Computed values

AlEt3 adsorbed on α-cristobalite SiO2(101) with 4.9 F per nm², non-dissociative adsorption, θ = 0.61 nm⁻² | r2SCAN+rVV10 | shortest interfacial Al-F bond, adsorbate Al to substrate F 2.23 Å | largest-magnitude change in Al-C bond length on adsorption (signed) 0.013 Å